DFT results

Q: What does PBE0-D3(BJ)//ωB97X-D3(BJ) give for the vapor-phase ligand metathesis of Co(CH2CHCH2)(CO)3 with SiH(CH3)3 giving CoH(CO)3 and Si(CH2CHCH2)(CH3)3 (remark: not checked against measurements)?
A: The molar reaction enthalpy ΔrH at T = 298 K is 58.7 kJ/mol.

Q: What does HSE06 hybrid DFT give for an O vacancy with added H near the interface of HfO2/SiO2 on Si(001) (0.1 Å into the amorphous SiO2 from interface 1, the upper (001) face of Si against SiO2) (remark: one site in one model; shallow levels aren't counted)?
A: The charge state of lowest formation energy with EF at the silicon valence band edge is 1 e and the stable charge state at the Si CBM is -1 e.